DFT results

Task: estimate the DFT-PBEsol result for KTiSe2 (C2/c, No. 15).
Answer: largest atomic spin magnetic moment 0.812 Bohr magnetons